{"compound": "Al7P4As2Sb", "space_group": "R3m, rhombohedral", "method": "DFT-HSE06", "me* [m0]": 0.33}
{"compound": "BaMgPd2Al2", "space_group": "P-3m1, trigonal", "method": "DFT-r2SCAN", "remark": "without LO-TO splitting", "highest-frequency Γ mode without LO–TO splitting [1/cm]": 311}